BiIrBa2N (space group No. 123) was studied in rev-vdW-DF2, where its density of states within about 0.4 eV of the Fermi level equals 0.399 states/eV per atom.

Within DFT-r2SCAN, an yttrium substitutional on hafnium in Hf2Ge (space group No. 140) (substituted fraction x = 1/16) is found to have a density of states within about 0.4 eV of the Fermi level of 0.455 states/eV per atom.